Calculated properties

TaRhCoAl (P4mm) / DFT (PBEsol) / elastic stiffness c13 173.3 GPa / elastic stiffness c33 336.0 GPa / elastic stiffness c44 128.8 GPa / isotropically averaged Drude plasma energy 5.310 eV / Drude ħω_p (ab-plane component) 5.206 eV / Drude plasma frequency for light polarized along c 5.511 eV